Relaxed structures from a DFT study of these cases:
- an O vacancy with added F near the interface of Al2O3 on Ge(001)
- an O vacancy near the interface of Al2O3 on Ge(001)

They can include metastable forms and reference structures, such as a clean host or a free molecule. Learned potentials proposed many of the starting structures, and made any amorphous part.

A periodic cell (Al52FGe96H4O90, charge -1), relaxed in HSE06:
243
Lattice="11.3521 0 0 0 11.3521 0 0.9681 0.4424 29.8057" pbc="T T T"
O 8.569 8.768 0.11
Ge 4.447 4.236 0.45
Ge 5.077 10.595 0.431
Ge 2.097 1.945 0.471
Ge 7.533 1.474 0.683
Ge 10.658 4.913 0.696
Ge 1.114 6.608 0.717
Ge 7.493 7.479 0.816
Ge 9.935 9.718 0.885
Ge 3.379 0.322 1.872
Ge 6.011 2.959 1.923
Ge 0.361 3.065 1.888
Ge 3.119 5.788 1.868
Ge 5.889 8.835 1.999
Ge 8.889 5.869 2.068
Ge 0.289 8.48 2.079
Ge 8.83 0.096 2.175
Ge 1.796 10.137 3.218
Ge 4.498 7.276 3.311
Ge 10.336 1.594 3.373
Ge 1.812 4.362 3.423
Ge 7.381 4.435 3.365
Ge 4.656 1.612 3.488
Ge 7.388 10.047 3.547
Ge 10.221 7.24 3.614
Ge 0.401 0.162 4.772
Ge 8.841 2.998 4.781
Ge 5.966 5.88 4.772
Ge 3.118 8.698 4.764
Ge 6.01 0.159 4.913
Ge 3.192 2.985 4.887
Ge 0.352 5.761 4.865
Ge 8.812 8.672 4.973
Ge 1.733 7.259 6.246
Ge 1.767 1.553 6.282
Ge 7.452 1.587 6.28
Ge 4.596 4.449 6.258
Ge 10.253 4.379 6.263
Ge 7.373 7.227 6.305
Ge 4.552 10.069 6.25
Ge 10.292 10.132 6.259
Ge 3.171 0.127 7.697
Ge 8.867 0.171 7.708
Ge 0.31 2.968 7.688
Ge 6.009 3.01 7.68
Ge 3.164 5.848 7.683
Ge 8.834 5.805 7.68
Ge 0.309 8.666 7.678
Ge 5.963 8.67 7.699
Ge 4.59 1.566 9.113
Ge 10.264 1.58 9.148
Ge 1.732 4.409 9.107
Ge 7.437 4.396 9.113
Ge 10.232 7.242 9.118
Ge 4.564 7.255 9.129
Ge 1.734 10.072 9.095
Ge 7.408 10.085 9.116
Ge 3.119 2.945 10.535
Ge 6.022 5.832 10.498
Ge 3.115 8.655 10.527
Ge 0.347 11.497 10.518
Ge 6.018 0.172 10.564
Ge 8.828 2.987 10.56
Ge 11.668 5.833 10.55
Ge 8.805 8.65 10.558
Ge 4.581 4.407 11.854
Ge 4.525 10.084 11.914
Ge 10.251 10.119 11.908
Ge 1.711 1.52 12.03
Ge 7.449 1.574 12.028
Ge 10.282 4.372 11.976
Ge 7.389 7.206 12.008
Ge 1.705 7.282 12.004
Ge 5.944 3.036 13.34
Ge 3.187 5.796 13.289
Ge 5.886 8.658 13.336
Ge 8.884 5.786 13.411
Ge 11.62 8.765 13.403
Ge 8.976 11.544 13.42
Ge 11.579 2.881 13.463
Ge 3.129 11.413 13.452
Ge 7.396 10.092 14.591
Ge 1.811 4.329 14.672
Ge 4.644 1.489 14.759
Ge 7.456 4.322 14.82
Ge 4.439 7.253 14.803
Ge 10.249 7.313 14.817
Ge 1.607 10.136 15.002
Ge 10.098 1.705 15.133
Ge 6.44 0.45 15.983
Ge 11.845 5.877 15.971
Ge 6.225 6.056 15.989
Ge 3.121 2.811 16.139
Ge 8.557 8.615 16.096
Ge 2.749 8.363 16.287
Ge 7.82 2.46 16.445
Ge 11.833 0.503 16.534
O 7.355 7.324 16.675
H 11.035 5.158 17.048
O 1.721 6.892 16.953
O 1.762 1.891 17.059
O 6.276 2.996 17.424
H 5.979 11.453 17.39
O 3.649 9.213 17.48
O 8.992 9.566 17.455
O 3.596 3.519 17.689
O 5.844 5.744 17.72
O 8.584 2.216 18.101
O 11.434 11.275 18.1
Al 5.184 4.181 18.41
O 6.461 9.205 18.366
Al 6.619 7.358 18.491
Al 1.693 2.961 18.589
O 1.001 8.609 18.715
O 1.459 4.781 18.771
Al 1.147 6.899 18.776
Al 4.751 9.181 18.791
Al 6.917 2.232 19.046
O 11.306 2.873 19.001
Al 8.261 9.395 19.089
O 5.717 1.044 19.34
Al 11.505 9.961 19.309
O 10.828 6.263 19.355
O 5 7.548 19.368
O 8.137 7.551 19.367
Al 9.779 2.138 19.544
O 6.382 3.784 19.731
Al 11.193 4.56 19.944
O 4.218 4.932 19.861
O 9.964 9.223 19.893
O 2.386 6.744 20.116
O 2.475 2.88 20.221
O 4.364 10.222 20.156
O 7.649 10.631 20.234
Al 2.489 4.741 20.257
Al 9.79 7.46 20.306
O 8.045 1.868 20.422
Al 5.929 11.135 20.46
O 10.198 0.656 20.607
O 9.728 3.747 20.62
Al 4.283 6.599 20.614
O 1.252 10.745 20.652
Al 2.91 10.314 21.218
Al 5.727 4.313 21.253
O 1.023 4.973 21.314
O 5.817 6.085 21.447
Al 8.562 11.642 21.444
Al 8.465 3.1 21.635
Al 11.57 0.435 21.7
Al 1.47 6.743 21.736
O 11.192 7.438 21.673
O 8.793 6.987 21.804
Al 2.707 2.274 21.896
O 4.587 3.23 22.048
F 3.358 5.944 22.047
O 2.843 8.745 21.997
O 3.335 0.51 22.18
Al 7.054 7.082 22.22
O 6.372 8.628 22.192
O 6.078 11.39 22.235
O 0.918 1.911 22.317
O 7.271 4.152 22.34
O 8.866 1.699 22.625
O 8.494 10.43 22.814
Al 10.067 7.165 23.009
O 11.256 10.91 23.212
Al 4.743 0.441 23.323
Al 6.745 9.895 23.264
O 2.585 3.215 23.455
O 1.636 6.967 23.532
Al 2.9 8.289 23.683
Al 4.296 3.439 23.784
O 7.339 6.458 23.909
Al 0.905 2.71 24.027
Al 7.115 4.611 24.088
Al 9.758 10.293 24.081
O 10.421 5.83 24.197
O 10.029 8.464 24.184
Al 8.881 1.888 24.336
O 4.802 1.852 24.372
O 5.119 10.448 24.421
O 10.311 2.966 24.453
O 5.308 4.775 24.463
O 4.242 7.571 24.458
O 2.448 9.838 24.543
O 7.377 2.805 24.606
Al 1.027 10.897 24.635
Al 12.142 5.988 24.68
O 7.255 9.134 24.89
O 1.325 1.242 25.012
O 0.981 4.311 25.114
O 9.026 11.658 25.088
Al 9.929 4.471 25.391
Al 4.942 6.341 25.405
Al 7.682 7.454 25.356
O 11.1 10.111 25.6
O 8.154 4.773 25.659
Al 3.765 9.972 25.863
Al 10.733 8.281 25.953
Al 5.13 1.494 26.108
O 12.112 7.046 26.094
Al 6.527 10.093 26.225
O 6.615 0.518 26.337
Al 7.278 3.296 26.347
O 3.722 0.455 26.385
O 6.369 6.875 26.44
O 9.074 7.627 26.419
O 2.832 3.028 26.599
Al 2.113 1.387 26.707
O 3.879 5.829 26.706
Al 8.419 0.443 26.827
O 5.598 3.066 26.839
O 2.991 8.506 26.801
Al 0.994 3.889 26.899
O 8.538 2.281 26.967
O 10.527 4.173 27.017
O 5.103 9.586 27.032
Al 2.288 6.848 27.212
O 1.553 11.058 27.187
O 8.003 10.043 27.32
O 11.96 2.253 27.445
Al 3.611 4.259 27.528
Al 11.214 10.63 27.477
O 9.99 0.502 27.675
O 10.715 8.934 27.667
Al 10.189 2.388 27.785
O 1.909 5.084 27.813
Al 8.985 8.695 27.922
Al 6.382 6.846 28.254
Al 3.971 8.727 28.328
O 2.633 1.361 28.947
O 6.321 5.206 28.874
O 2.462 7.483 28.879
O 7.976 7.534 28.897
H 5.642 10.516 28.885
Al 2.168 11.024 28.857
H 11.05 5.082 29.125
O 5.181 7.727 29.062
O 4.037 3.735 29.346
O 11.817 10.781 29.33
O 3.36 9.974 29.403
O 9.648 2.704 29.457
O 7.354 0.803 29.693
